Computed values

hydrogen-terminated silicon (111) surface (one H per topmost atom) after replacing 0.9 hydrogen atoms per square nanometer with chlorine, recoil ejection of SiCl from the surface, T = 0 K, supercell area 1.15 nm², one trajectory following a 9.622 eV outward normal recoil of the whole SiCl species, with its Si atom 2.09 Å deeper than the topmost atom and 3 Si–Si bonds to the surface by r2SCAN molecular dynamics -> greatest atomic displacement in the substrate at the instant the recoiling SiCl escapes 0.29 Å